- MoW<sub>4</sub>CAs<sub>4</sub> (No. 156), -2.25% biaxial strain in the (11-20) plane: RPBE calculated energy gap 0.0 eV
- fcc Co, spins ferromagnetic: RPBE calculated energy gap 0.0 eV; vs experimental value: Co (A1, Fm-3m): band gap = 0 eV (metallic, no gap)
- NbYO<sub>4</sub> (No. 13): GW (G0W0@PBE) calculated energy gap 5.1 eV; vs experimental value: NbYO4 (C2/c): optical gap = 4.3 eV (luminescence excitation spectrum)
- GaCsS<sub>2</sub>-mC16, +2.4% biaxial strain in the (001) plane: HSE06@PBE calculated energy gap 4.0 eV
- LaH3 (Fm-3m): revPBE calculated energy gap 0.0 eV; vs experimental value: optical gap = 1.87 eV
- ordered CsBaCl<sub>1.5</sub>I<sub>1.5</sub> (No. 47): r2SCAN calculated energy gap 4.4 eV
- ordered CrHf<sub>0.5</sub>Zr<sub>0.5</sub>N<sub>2</sub> (No. 65): LDA calculated energy gap 0.0 eV
- SrAl2TiO6 (P4/mmm): LDA calculated energy gap 0.4 eV